hydrogenated amorphous silicon carbonitride (a-SiCN:H, 39 at.% H, Si36N22C28H54 cell), reaction Si-N + NH3 → Si-NH2 + H-N of one molecule with one Si-N bond, at one 1.79 Å bond picked for a low product, with the attacked Si bonded to 4 N, and the leaving N to 3 Si at angles of 112° and 127° to the bond, in the product / r²SCAN+rVV10 (remark: the glass is a bond-switching model) / atoms-in-molecules (AIM) charge on the Si undergoing attack: 3.12 e / Bader charge on the leaving N atom: -2.05 e / Bader charge of the nitrogen from the molecule: -1.60 e / Bader charge on the transferred H atom: 0.47 e
methyl-terminated OSG (SiCOH) with Me/Si ≈ 0.67 (Si27C18O45H54 cell), reaction Si-CH3 + NH3 → Si-NH2 + CH4 of one molecule with one Si-CH3 bond, product state for one representative 1.84 Å Si–C bond, attacked Si initially coordinated by 3 O and 1 C, leaving C by 3 H and 1 Si at 109°, 111° and 113° to that bond / r²SCAN+rVV10 (remark: the glass is a bond-switching model) / atoms-in-molecules (AIM) charge on the Si undergoing attack: 3.23 e / Bader charge of the nitrogen from the molecule: -1.62 e